Calculated properties

Ca2SnO4 (Pbam), (010) surface by r2SCAN -> E_surf 1.44 J m⁻²
Mn6Co6Ga3Ge (R-3m), (01-15) surface by r2SCAN -> E_surf 2.02 J m⁻²
orthorhombic Sc₅SbS₄ (Immm), (001) facet by r2SCAN -> E_surf 0.62 J m⁻²
orthorhombic La₃Sb₂S (Fddd), (102) facet by r²SCAN+rVV10 -> E_surf 0.83 J m⁻²
tetragonal BaLaCuO₅B (P4bm), (100) facet by r2SCAN (remark: may be polar) -> E_surf 1.64 J m⁻²
monoclinic CdPbAg₂Te₃S (Cm), (021) facet by r²SCAN+rVV10 -> E_surf 0.38 J m⁻²
tetragonal MgAs₂ (I4₁22), (211) facet by r2SCAN (remark: may be polar) -> E_surf 0.66 J m⁻²
cubic ZnV₃ (Pm3̄n), (210) facet by r2SCAN -> E_surf 2.27 J m⁻²
monoclinic LaGeS₃ (P2₁/c), (102̄) facet by r2SCAN -> E_surf 0.38 J m⁻²
tetragonal BeAg₂SiSe₄ (I4̄), (121) facet by r2SCAN -> E_surf 0.41 J m⁻²
rhombohedral AlZnAsSe (R3m), (112̄0) facet by r²SCAN+rVV10 -> E_surf 0.77 J m⁻²
trigonal TaZnO₃ (P3̄1m), (0001) facet by r2SCAN -> E_surf 0.72 J m⁻²
orthorhombic OsTbB₂ (Pnma), (100) facet by r2SCAN -> E_surf 2.35 J m⁻²
orthorhombic Co₆Mn₅Si (Immm), (100) facet by r2SCAN -> E_surf 2.44 J m⁻²
monoclinic HgAg₂GeTeSe₃ (Cm), (111) facet by r2SCAN -> E_surf 0.26 J m⁻²
HfFe6Ge6 (P6/mmm), (11-20) surface by r2SCAN -> E_surf 1.55 J m⁻²
inverse spinel In₂MgO₄ (Imma), (001) facet by r²SCAN+rVV10 (remark: may be polar) -> E_surf 1.70 J m⁻²
beta-NaFeO2-type CdGeN₂, (120) facet by r2SCAN -> E_surf 1.63 J m⁻²
hexagonal TcSc₃ (P6₃/mmc), (112̄2) facet by r2SCAN (remark: perhaps lowered by a distortion) -> E_surf 1.19 J m⁻²
monoclinic In₂Zn₅Te₈ (C2), (140) facet by r²SCAN+rVV10 -> E_surf 0.49 J m⁻²
cubic Pb₃Y (Pm3̄m), (110) facet by r2SCAN -> E_surf 0.46 J m⁻²
orthorhombic Ta₂S (Pbcm), (001) facet by r2SCAN -> E_surf 0.70 J m⁻²
BaIn2Al2 (I4/mmm), (100) surface by r2SCAN -> E_surf 0.70 J m⁻²
orthorhombic CrLi₂O₄ (Pmn2₁), (102) facet, spin-paired calculation by r2SCAN -> E_surf 0.39 J m⁻²